When an Os substitutional on Mg in B1 MgO (charge state +3, S = 3/2, approximately Oh symmetry) is calculated with r2SCAN on HSE06 geometries, the total net spin on magnesium atoms is 0.04 electrons, the total net spin on oxygen atoms is 0.99 electrons and the total net spin on osmium atoms is 1.97 electrons.